First-principles data

crystal, space group, system, functional, remark, result
α-quartz SiO2, P3221, "interstitial Si, in its lowest form at each charge", DFT (r2SCAN), a doubtful state; depends on the cell's size; not checked against measurements, "algebraically smallest eigenvalue of P_ij, the elastic dipole tensor, in the +4 charge state with E_F at the valence-band edge (positive if the crystal expands) -3.5 eV; intermediate principal value of the elastic dipole tensor (positive = expansive) for charge state +4, Fermi level at the VBM 1.4 eV; highest principal component of the elastic dipole tensor, P_max (charge state +4, Fermi level at the valence band maximum, positive for expansion of the host) 5.1 eV"
an O vacancy holding one H in amorphous InGaZnO4, -, mean over 5 sites with 3 In + 1 Zn around the site, hybrid DFT (HSE06), "a learned potential made the glass; not checked against measurements; leaves out levels buried in the valence band; some of its traps are shallow in r2SCAN, and may ionise in a larger cell", "occupied Kohn-Sham defect level with respect to the conduction band edge, charge -1 -0.55 eV"
clean (001)-oriented slab of monoclinic HfO2, -, "etch step SF6(g) → 2 F (each on 2 Hf) + SF4 (on 1 O) (SF6 breaking its S-F bond), lateral cell area of 1.06 nm²", RPBE//r2SCAN+rVV10, "not checked against measurements; the surface is metastable, as it has a lower form", "activation energy from the adsorbed state 0.87 eV; relative energy of the transition state, with the separated reactants as zero 1.27 eV; activation energy of the reverse reaction 3.48 eV; max_(i<j) (E_j − E_i) along the reaction path 1.27 eV"
amorphous InGaO_x (In/Ga = 3/1), -, "In atom (bonded to 6 O at 2.07 to 2.27 Å), defect-free quenched configuration #4", LAK on r2SCAN geometries, "such values missed their lab check, which had only other elements; a learned potential made the glass", C_Q (e²qQ/h) of ¹¹⁵In -214 MHz
bare Ru(0001) surface, -, "reaction AlMe2(OiPr) → AlMe(OiPr)* + Me* (AlMe2(OiPr) = isopropoxodimethylaluminium) at a full inhibitor layer of bis(dimethylamino)dimethylsilane (bound by SiMe2(NMe2)2 → SiC6H17N2* + ½ H2; 1.9 per nm²), lateral cell area: 1.57 nm²", rev-vdW-DF2//r2SCAN+rVV10, "not checked against measurements; the inhibitors move aside, over an unknown barrier", ΔE_r for forming the adsorbed products from the non-interacting reactants -0.83 eV